Within r²SCAN+rVV10, Cu2Rb2SnTe4 [No. 72] is found to have a ρ of 5.31 g/cm^3, an E_compound − E_competing phases of 35 meV/atom and a cohesive energy E_c of 3.16 eV per atom. Within r²SCAN, Ge4NaNi6 [No. 166] is found to have a ρ of 7.94 g/cm^3, an E_compound − E_competing phases of 48 meV/atom, a cohesive energy E_c of 4.26 eV per atom and a N(E_F) of 0.42 per eV per atom. Within r²SCAN, CaLaNi17 [No. 160] is found to have a ρ of 8.19 g/cm^3, an E_compound − E_competing phases of 20 meV/atom, a cohesive energy E_c of 4.56 eV per atom and a N(E_F) of 0.96 per eV per atom. Within r²SCAN+U+rVV10, orthorhombic perovskite yttrium orthoscandate (ISPIN = 1) is found to have a ρ of 4.97 g/cm^3. In experiments on YScO3 (perovskite, Pnma), the density is 4.931 g/cm³ (from unit-cell volume). Within r²SCAN, NdCo4Ga [P6/mmm] is found to have a ρ of 8.35 g/cm^3, an E_compound − E_competing phases of 64 meV/atom and a N(E_F) of 0.66 per eV per atom. C2Ce2Pb [No. 15] was studied in r²SCAN, where its ρ equals 7.74 g/cm^3, its E_compound − E_competing phases equals -11 meV/atom, its cohesive energy E_c equals 5.67 eV per atom and its N(E_F) equals 0.87 per eV per atom. Within r²SCAN, Ca7O88Ta32Zn [No. 149] (ISPIN = 1) is found to have a ρ of 7.63 g/cm^3 and a cohesive energy E_c of 7.24 eV per atom. Within r²SCAN, MgRh7 [No. 225] is found to have a ρ of 11.15 g/cm^3, an E_compound − E_competing phases of -17 meV/atom, a cohesive energy E_c of 5.12 eV per atom and a N(E_F) of 0.98 per eV per atom.